{"formula": "bare Ru(0001)", "case": "reaction HfCp2Me2 → C12H15Hf* + H* (by C-H scission; HfCp2Me2 = bis(cyclopentadienyl)dimethylhafnium) at a full inhibitor layer of trimethoxy(propyl)silane (bound by Si(nPr)(OMe)3 → SiC6H15O3* + ½ H2; 1.9 per nm²), less one molecule per cell,, 1.57 nm² cell, gas at 10 Pa", "xc": "transition-state theory on r2SCAN+rVV10", "remark": "not checked against measurements; assumes that the H is carried off; with estimated vibrations", "common logarithm of the net per-site reaction rate in s⁻¹ at 150 °C, competition from other reactions ignored": 4.1, "common logarithm of the net per-site reaction rate in s⁻¹ at 250 °C, competition from other reactions ignored": 4.1, "common logarithm of the net per-site reaction rate in s⁻¹ at 350 °C, competition from other reactions ignored": 4.1}
{"formula": "amorphous SiO2 with 4.1 OH per nm²", "case": "reaction C2F3O2* + H2 → CF3COOH + H* at a full inhibitor layer of CF3COOH (bound by CF3COOH + OH* → C2O2F3* + H2O; 3.4 per nm²), 1.45 nm² cell, gas at 10 Pa", "xc": "transition-state theory on r2SCAN+rVV10", "remark": "this method missed its lab check on layers' densities and losses; one patch of a glass that a learned potential made; the loss may only thin the layer; the slab has a lower form", "common logarithm of the net per-site reaction rate in s⁻¹ at 150 °C, competition from other reactions ignored": -20.0, "common logarithm of the net per-site reaction rate in s⁻¹ at 250 °C, competition from other reactions ignored": -15.8, "common logarithm of the net per-site reaction rate in s⁻¹ at 350 °C, competition from other reactions ignored": -13.0, "common logarithm of the net per-site reaction rate in s⁻¹ at 450 °C, competition from other reactions ignored": -10.9}
{"formula": "bare W(110)", "case": "reaction HfI4 → HfI3* + I* at a full inhibitor layer of aniline (bound by aniline → C6H6N* + ½ H2; 2.7 per nm²), 1.48 nm² cell, gas at 10 Pa", "xc": "transition-state theory on r2SCAN+rVV10", "remark": "not checked against measurements; a higher saddle may lie on the way; the product can fall back, so it assumes a further step that takes 1 s; with estimated vibrations", "common logarithm of the net per-site reaction rate in s⁻¹ at 150 °C, competition from other reactions ignored": 4.0, "common logarithm of the net per-site reaction rate in s⁻¹ at 250 °C, competition from other reactions ignored": 1.4, "common logarithm of the net per-site reaction rate in s⁻¹ at 350 °C, competition from other reactions ignored": -1.1}
{"formula": "amorphous HfO2 with a surface F density of 6.7 nm⁻²", "case": "reaction F* + HfCp(NMe2)3 → NMe2* + Hf(C5H5)F(NMe2)2 (HfCp(NMe2)3 = (cyclopentadienyl)tris(dimethylamido)hafnium), supercell area 1.19 nm², p_gas = 10 Pa", "xc": "transition-state theory on ωB97M-V//r2SCAN+rVV10", "remark": "r2SCAN+rVV10 missed its lab check on sticking probabilities; one patch of a glass that a learned potential made; the saddle may be that of another motion; the slab has a lower form", "common logarithm of the net per-site reaction rate in s⁻¹ at 150 °C, competition from other reactions ignored": -3.1, "common logarithm of the net per-site reaction rate in s⁻¹ at 250 °C, competition from other reactions ignored": 1.9, "common logarithm of the net per-site reaction rate in s⁻¹ at 350 °C, competition from other reactions ignored": 4.0, "common logarithm of the net per-site reaction rate in s⁻¹ at 450 °C, competition from other reactions ignored": 3.9}
{"formula": "TiN(100) (clean surface)", "case": "reaction Mo(CO)6 → Mo(CO)5* + CO* at a full inhibitor layer of benzotriazole (bound by benzotriazole → C6H4N3* + ½ H2; 5.0 per nm²), less one molecule per cell,, supercell area 1.78 nm², p_gas = 10 Pa", "xc": "transition-state theory on r2SCAN+rVV10", "remark": "not checked against measurements; a higher saddle may lie on the way; a structure isn't fully relaxed; with estimated vibrations", "common logarithm of the net per-site reaction rate in s⁻¹ at 150 °C, competition from other reactions ignored": -38.9, "common logarithm of the net per-site reaction rate in s⁻¹ at 250 °C, competition from other reactions ignored": -31.8, "common logarithm of the net per-site reaction rate in s⁻¹ at 350 °C, competition from other reactions ignored": -27.2}
{"formula": "Cu(100) with a c(2×2) Cl overlayer at half-monolayer coverage in fourfold hollows", "case": "reaction HfCl4 → HfCl4 (which only trades Cl with the surface, and is left with no bond to it), supercell area 1.01 nm², p_gas = 10 Pa", "xc": "transition-state theory on optB88-vdW//r2SCAN+rVV10", "remark": "r2SCAN+rVV10 missed its lab check on sticking probabilities; a product has no bond to the surface, and might desorb; the product can fall back, so it assumes a further step that takes 1 s", "common logarithm of the net per-site reaction rate in s⁻¹ at 150 °C, competition from other reactions ignored": -8.9, "common logarithm of the net per-site reaction rate in s⁻¹ at 250 °C, competition from other reactions ignored": -8.1, "common logarithm of the net per-site reaction rate in s⁻¹ at 350 °C, competition from other reactions ignored": -8.6, "common logarithm of the net per-site reaction rate in s⁻¹ at 450 °C, competition from other reactions ignored": -9.1}